DFT results

Crystal; Case; Method; Minimum H(molecule)–Ir(surface) distance [Å]; Vertical distance of the precursor's Ru above the undisturbed layer's highest heavy atom [Å]; net QTAIM (Bader) charge of the adsorbed species [e]
bare iridium(111); "bis(ethylcyclopentadienyl)ruthenium adsorbed on a full inhibitor layer of aniline (bound by aniline → aniline*; 1.3 per nm²), supercell area of 1.59 nm²"; r2SCAN+rVV10; 2.37; 2.3; -0.06